* Ta4Cu3PtAl8 (space group No. 71): PET-OMat-S (machine-learned potential) (remark: doubtful: the cell and its end members may not have kept one structure) E_mix (ref. TaCuAl2 and TaPtAl2, both I4/mmm) 8.219 meV atom⁻¹